We ran DFT (PBEsol) on the (010) face of LaAg4Ga2 intermetallic in Cmmm and found that its γ_surf is 1.08 J/m^2.
When the (110) surface of Zn3V2O8 in Cmce is calculated with r2SCAN+rVV10, the γ_surf is 0.99 J/m^2.
When the (105) face of dysprosium iron boride (DyFe2B2) in I4/mmm is calculated with r2SCAN meta-GGA, the γ_surf is 2.19 J/m^2.
We ran r2SCAN meta-GGA on the (131) surface of Sc5SbSe5 in Cm and found that its γ_surf is 0.51 J/m^2.
When the (001) face of Li6Sr5 intermetallic in Cmmm is calculated with DFT (PBEsol), the γ_surf is 0.44 J/m^2.
When the (103) face of niobium nickel germanide (NbNiGe2) in P4/nmm is calculated with r2SCAN meta-GGA, the γ_surf is 1.74 J/m^2.
When the (0001) surface of Ra2CuO2Cl in R-3m is calculated with r2SCAN+U+rVV10 (remark: may be polar), the γ_surf is 1.26 J/m^2.
When the (210) surface of TaAl2 in Pnma is calculated with r2SCAN meta-GGA, the γ_surf is 1.75 J/m^2.
We ran r2SCAN meta-GGA on the (111) face of calcium vanadium oxide (Ca2V3O8) in C2/m and found that its γ_surf is 0.84 J/m^2.
We ran r2SCAN meta-GGA on a (001)-oriented Sr4Ag3Mn2O4S4 surface in Ibam and found that its γ_surf is 0.69 J/m^2.
When the (103) face of magnesium gallium telluride (MgGa2Te4) in I-4 is calculated with r2SCAN+rVV10, the γ_surf is 0.52 J/m^2.
We ran r2SCAN meta-GGA on the (102) face of beryllium tin phosphide (BeSnP2) in I-42d and found that its γ_surf is 1.04 J/m^2.
When the (221) face of HfZn intermetallic in Pm-3m is calculated with r2SCAN+rVV10, the γ_surf is 2.34 J/m^2.
When the (21-31) surface of Ti6Si2B in P-62m is calculated with r2SCAN meta-GGA, the γ_surf is 2.53 J/m^2.
When the (20-1) face of scandium indium sulfide (Sc6InS3) in P2_1/m is calculated with r2SCAN meta-GGA, the γ_surf is 1.05 J/m^2.
We ran r2SCAN+rVV10 on the (10-2) face of titanium selenide (TiSe3) in P2_1/m and found that its γ_surf is 0.27 J/m^2.